Simulation summary

[DFT-r2SCAN] KBrCl2 [R-3m, rhombohedral]: elastic Debye temperature = 129.4 K
[evGW0@r2SCAN] CuPt-type InAlP2, pressure: 6 GPa: computed smallest direct gap = 3.033 eV; vs lab value: Al0.5In0.5P (alloy, F-43m): smallest direct gap 2.61 eV (film, 6e+17 carriers per cm³, p-type cladding layer in laser structure, photoreflectance)
[SCAN0] Si2CN4 [Aea2, orthorhombic], under biaxial strain of +1% in the (001) plane: computed band gap = 6.87 eV
[DFT-r2SCAN] VAsP [C2/m, monoclinic]: density = 5.799 g/cm³, mean distance to the nearest neighbour = 2.445 Å, lattice constant a = 8.732 Å, lattice constant b = 3.200 Å, lattice constant c = 7.345 Å, β of the conventional cell = 118.9 °
[DFT-PBEsol] CdZn3O4 [P-4m2, tetragonal]: volume = 12.7 Å³ per atom
[HSE06+D3] Li2YScI8 [C2/m]: volume = 37.0 Å³ per atom
[TASK] BiAsSeTe2 [P2/m, monoclinic]: electron effective mass = 0.14 electron masses
[PET-OMAD-S (machine-learned potential)] RhAs2 [P21/c, monoclinic]: volume = 17.2 Å³ per atom
[DFT-HSE06] Pb2SnSiAs4 [I-4]: computed smallest direct gap = 0.623 eV, hole mass (harmonic mean over directions) = 0.452 m_e
[WC] TaAu [P4/mmm, tetragonal]: density of states within about 0.2 eV of the Fermi level = 0.705 states/eV per atom, mean Fermi velocity = 6.062 10⁵ m/s
[r2SCAN+rVV10] TiNb2Ni2Ru [I4/mmm, tetragonal]: volume = 14.2 Å³ per atom
[DFT-PBEsol] Sr2Ca2SbBiO [I4mm, tetragonal]: volume = 27.4 Å³ per atom
[DFT-PBEsol] Li2MgThTe4 [P2/m, monoclinic] (remark: doubtful): static dielectric constant = 22.5
[DFT-r2SCAN] Ba2Se3S [P1, triclinic]: volume = 32.7 Å³ per atom
[HISS] TaP [Pnma]: density of states within about 0.2 eV of the Fermi level = 0.258 states/eV per atom
[PET-OMAD-S (machine-learned potential)] Ga3B2P3Sb2 [R3m, rhombohedral], under biaxial strain of +1% in the (0001) plane, other dimensions fixed (remark: without LO-TO splitting): highest zone-center phonon = 679 cm⁻¹
[r2SCAN+rVV10] NiAu3 [P4/mmm, tetragonal]: density of states within about 0.2 eV of the Fermi level = 0.505 states/eV per atom, mean Fermi velocity = 5.773 10⁵ m/s
[DFT-HSE06] Si2Se [Cmcm, orthorhombic], pressure: 2 GPa (remark: doubtful): computed band gap = 0.37 eV
[DFT-HSE06] HfTeCl2 [R3m, rhombohedral] (remark: without LO-TO splitting): highest zone-center phonon = 339 cm⁻¹
[r2SCAN+D3(BJ)] MgThI4Br2 [C2/m, monoclinic] (remark: doubtful): electron effective mass = 1.40 electron masses
[DFT-PBEsol] Ta3Nb5 [P4/mmm, tetragonal]: computed band gap = 0.00 eV
[vdW-DF3-opt2] CsTlHfF6 [P312]: formation energy = -3.32 eV per atom
[DFT-r2SCAN] K3RbCdAs2 [R3m, rhombohedral]: lowest optical phonon at the zone centre (negative if imaginary) = 36.29 cm⁻¹
[DFT-r2SCAN] Ni2AgAl3 [Cmmm, orthorhombic] (remark: without LO-TO splitting): highest zone-center phonon = 350 cm⁻¹